Within the study of doping limits (r2SCAN, against HSE06's band edges), Mg2GeO4 (magnesium orthogermanate) (Fd-3m, no. 227) is found to have a p-type doping limit relative to the valence band maximum of 1.38 eV and an n-type doping limit (E_CBM − EF) of 0.12 eV.